DFT results

Formula; Case; Method; Remark; Apparent activation energy relative to the separated neutral site and gas-phase NH3 [eV]; Final-state energy relative to the isolated neutral site and gas-phase NH3 [eV]
regular Si-Si bond near the SiO2/Si0.75Ge0.25(001) interface with Si0.75Ge0.25 strained to Si; 1.6 Å into the Si0.75Ge0.25 from interface 1, total charge 0, reaction: Si-Si + NH3 → Si-NH2 + H-Si; HSE06 hybrid DFT; "one path at one site in one model; the bonds that change differ from those named; not checked against measurements"; 3.02; 1.33